With r²SCAN+rVV10, we obtain for Li₂CN₂ (lithium cyanamide) in I4/mmm, No. 139 a hole mass in the lightest direction of 0.61 mₑ, a hole mass in the heaviest direction of 2.82 mₑ, a distance from the holes' edge to the other spin's of 0.00 eV and a holes' distance to the next band at their edge of 0.00 eV.
Calculations on TlGaF₆ in R-3, No. 148 with r²SCAN+rVV10 yield a hole mass in the lightest direction of 3.82 mₑ, a hole mass in the heaviest direction of 4.70 mₑ, a distance from the holes' edge to the other spin's of 0.00 eV and a holes' distance to the next band at their edge of 0.10 eV.
With DFT (r2SCAN), we obtain for Mg₄ZnO₅ in I4/m, No. 87 a hole mass in the lightest direction of 0.84 mₑ, a hole mass in the heaviest direction of 14.54 mₑ, a distance from the holes' edge to the other spin's of 0.00 eV and a holes' distance to the next band at their edge of 0.50 eV.
With r²SCAN+rVV10, we obtain for Sr₃Ga₃N₅ in P-1, No. 2 a hole mass in the lightest direction of 0.73 mₑ, a hole mass in the heaviest direction of 10.22 mₑ, a distance from the holes' edge to the other spin's of 0.00 eV and a holes' distance to the next band at their edge of 0.22 eV.
With r²SCAN+rVV10, we obtain for ScInS₃ in I4₁/amd, No. 141 a hole mass in the lightest direction of 2.21 mₑ, a hole mass in the heaviest direction of 7.70 mₑ, a distance from the holes' edge to the other spin's of 0.00 eV and a holes' distance to the next band at their edge of 0.24 eV.
Calculations on rock-salt ZnO in Fm-3m with r²SCAN+rVV10 yield a hole mass in the lightest direction of 0.94 mₑ, a hole mass in the heaviest direction of 0.94 mₑ, a distance from the holes' edge to the other spin's of 0.00 eV and a holes' distance to the next band at their edge of 0.00 eV. In the lab, ZnO (P63mc) shows a hole mass of 0.59 m_e (overall value).
Calculations on perovskite TlCrO₃ with r²SCAN+U+rVV10 yield a hole mass in the lightest direction of 2.35 mₑ, a hole mass in the heaviest direction of 4.96 mₑ, a distance from the holes' edge to the other spin's of 0.00 eV and a holes' distance to the next band at their edge of 0.14 eV.
With r²SCAN+rVV10, we obtain for RbCuPdS₅ in P2₁/m, No. 11 a hole mass in the lightest direction of 0.87 mₑ, a hole mass in the heaviest direction of 4.25 mₑ, a density-of-states mass of the holes of 2.45 mₑ, a holes' distance to the next band at their edge of 0.10 eV, a holes' least distance to the next band, among the states near their edge of 0.00 eV and a distance from the holes' edge to the other spin's of 0.00 eV.
Calculations on In2TeS2 in Cmc21 with r²SCAN+rVV10 yield a hole mass in the lightest direction of 1.89 mₑ, a hole mass in the heaviest direction of 34.98 mₑ, a distance from the holes' edge to the other spin's of 0.00 eV and a holes' distance to the next band at their edge of 0.14 eV.
With r²SCAN+rVV10, we obtain for Sc2TeS2 in Immm a hole mass in the lightest direction of 0.15 mₑ, a hole mass in the heaviest direction of 0.84 mₑ, a distance from the holes' edge to the other spin's of 0.00 eV and a holes' distance to the next band at their edge of 0.50 eV.
Calculations on MgCdSe₂ in P-4m2, No. 115 with r²SCAN+rVV10 yield a hole mass in the lightest direction of 0.92 mₑ, a hole mass in the heaviest direction of 1.14 mₑ, a distance from the holes' edge to the other spin's of 0.00 eV and a holes' distance to the next band at their edge of 0.00 eV.